Computed values

Compound; Symmetry; Case; Theory; Remark; Result
Nd3BiO6; R-3; -; DFT (r2SCAN); 4f levels left out; theoretical band gap 3.12 eV
Ag2HgSiSe2S2; C2; -; G0W0 from r²SCAN, with spin-orbit coupling where it matters, averaged at 300 K, over all directions; -; mean electron mass by G0W0 0.186 mₑ
Ti6Si2B; P-62m; -; DFT (r2SCAN); -; formation energy -0.70 eV/atom
Ba4Cu2Sc2O9; Fmmm; -; r²SCAN+U; -; formation energy -2.76 eV/atom
SnAsTe3; R3m; -; r²SCAN+rVV10; -; "density 6.41 g/cm³; energy above competing phases 26 meV/atom; cohesive energy 2.90 eV/atom; states at Fermi level 0.47 per eV per atom"
ordered Ga0.5Al0.5N; P3m1; -; hybrid DFT (HSE06); -; magnetic moment 0.00 μB/atom
HgGaAlSe4; I-4; -; perturbation theory (r²SCAN); -; electronic permittivity, as AMSET was given it 7.1
KAg2SbS4; I-42m; (100) surface; r²SCAN+rVV10; -; surface energy 0.32 J/m2
GaSbO4 (gallium antimonate); P21/c; (1 1 -1)-oriented surface; DFT (r2SCAN); -; ionization potential 8.11 eV
TlYP2Se6; P21; -; DFT (r2SCAN); -; formation energy -0.77 eV/atom
Y6MoO12; R-3; -; hybrid DFT (HSE06); -; theoretical band gap 3.84 eV
Sc5NbRu6; Immm; -; DFT (r2SCAN); -; "density 7.91 g/cm³; energy above competing phases -4 meV/atom; cohesive energy 5.96 eV/atom; states at Fermi level 0.56 per eV per atom"